First-principles data

monoclinic HfO2 (space group P21/c), N on O's site next to S on O's site, charge 0, spin 1/2, on the O site with 4 Hf at a mean 2.20 Å and the O site with 3 Hf at a mean 2.08 Å, about C1 symmetry, nucleus: Hf with 6 O at 2.04 to 2.25 Å and 1 N at 2.33 Å, 2.33 Å from the atom with the most spin; r2SCAN on HSE06 geometries (remark: this charge is never the stable one); N↑ − N↓ in the atom's Voronoi cell 0.038 electrons